r2SCAN+SOC run on PdRh in P3m1 finished: N(E) within ~0.2 eV of E_F = 1.660 states/eV per atom, mean Fermi speed = 2.748 10⁵ m/s